Computed values

crystal; space group; theory; result
WPd12Ga3; P4/mmm; r2SCAN; "W 5d orbital occupancy per atom 4.6; normalized first moment of the occupied W 5d projected density of states about EF -3.67 eV; Pd 4d orbital occupancy per atom 9.3; normalized first moment of the occupied Pd 4d projected density of states about EF -2.99 eV; Ga 4s orbital occupancy per atom 1.2; normalized first moment of the occupied Ga 4s projected density of states about EF -6.41 eV"
SrBi₇Ti₆O₂₄; No. 1; r2SCAN; "Bi 6s orbital occupancy per atom 1.7; barycentre of the filled part of the Bi 6s band referenced to the valence band edge Ev -8.27 eV; Bi 6p orbital occupancy per atom 1.3; barycentre of the filled part of the Bi 6p band referenced to the valence band edge Ev -3.82 eV; Ti 3d orbital occupancy per atom 2.0; barycentre of the filled part of the Ti 3d band referenced to the valence band edge Ev -3.29 eV"
Ba₂AgTe; No. 63; r2SCAN+rVV10; "Ba 5p orbital occupancy per atom 6.0; normalized first moment of the occupied Ba 5p projected density of states about EF -14.65 eV; Ag 4d orbital occupancy per atom 9.9; normalized first moment of the occupied Ag 4d projected density of states about EF -4.96 eV; Te 5s orbital occupancy per atom 1.9; normalized first moment of the occupied Te 5s projected density of states about EF -11.54 eV"
Gd₃InO₆; No. 36; r2SCAN; "In 5p orbital occupancy per atom 0.7; barycentre of the filled part of the In 5p band referenced to the valence band edge Ev -2.69 eV; O 2p orbital occupancy per atom 4.9; barycentre of the filled part of the O 2p band referenced to the valence band edge Ev -1.68 eV"
CoRhSn₄; No. 140; r2SCAN; "Co 3d orbital occupancy per atom 7.9; normalized first moment of the occupied Co 3d projected density of states about EF -2.21 eV; Rh 4d orbital occupancy per atom 8.5; normalized first moment of the occupied Rh 4d projected density of states about EF -3.19 eV; Sn 5s orbital occupancy per atom 1.4; normalized first moment of the occupied Sn 5s projected density of states about EF -7.69 eV"
Sr₂LaY; No. 99; r2SCAN; "La 5d orbital occupancy per atom 2.5; normalized first moment of the occupied La 5d projected density of states about EF -0.75 eV; La 4f orbital occupancy per atom 0.1; normalized first moment of the occupied La 4f projected density of states about EF -0.57 eV; Y 4d orbital occupancy per atom 1.9; normalized first moment of the occupied Y 4d projected density of states about EF -0.73 eV"
C₂₀H₁₈Br₂O₄; No. 2; r2SCAN+rVV10; "C 2p orbital occupancy per atom 2.7; barycentre of the filled part of the C 2p band referenced to the valence band edge Ev -4.68 eV; H 1s orbital occupancy per atom 0.7; barycentre of the filled part of the H 1s band referenced to the valence band edge Ev -5.35 eV; O 2p orbital occupancy per atom 4.4; barycentre of the filled part of the O 2p band referenced to the valence band edge Ev -3.59 eV"
La(OH)₂F; No. 11; r2SCAN; "La 5d orbital occupancy per atom 1.0; barycentre of the filled part of the La 5d band referenced to the valence band edge Ev -2.56 eV; La 4f orbital occupancy per atom 0.2; barycentre of the filled part of the La 4f band referenced to the valence band edge Ev -1.71 eV; O 2p orbital occupancy per atom 4.9; barycentre of the filled part of the O 2p band referenced to the valence band edge Ev -1.91 eV"